## BF3 adsorbed on Mo(111)
detailed balance with unit sticking on optB88-vdW//rev-vdW-DF2 results
remark: the same calculation in rev-vdW-DF2 missed its lab check on binding energies
log10 of the desorption rate constant in s⁻¹ (200 °C): 3.5
log10 of the desorption rate constant in s⁻¹ (300 °C): 5.7
log10 of the desorption rate constant in s⁻¹ (400 °C): 7.2

## AlF3/Rh(211)
detailed balance with unit sticking on rev-vdW-DF2 results
remark: this method missed its lab check on binding energies
log10 of the desorption rate constant in s⁻¹ (200 °C): -1.5
log10 of the desorption rate constant in s⁻¹ (300 °C): 1.5
log10 of the desorption rate constant in s⁻¹ (400 °C): 3.6

## Ru(CH2CHCHCH2)(CO)3/Ru(0001)
detailed balance with unit sticking on rev-vdW-DF2 results
remark: this method missed its lab check on binding energies
log10 of the desorption rate constant in s⁻¹ (200 °C): -26.1
log10 of the desorption rate constant in s⁻¹ (300 °C): -18.2
log10 of the desorption rate constant in s⁻¹ (400 °C): -12.6

## SiH3Cl adsorbed on Si-terminated hexagonal MoSi2(10-11)
detailed balance with unit sticking on r²SCAN+rVV10//rev-vdW-DF2 results
remark: the same calculation in rev-vdW-DF2 missed its lab check on binding energies
log10 of the desorption rate constant in s⁻¹ (200 °C): 11.8
log10 of the desorption rate constant in s⁻¹ (300 °C): 12.3
log10 of the desorption rate constant in s⁻¹ (400 °C): 12.5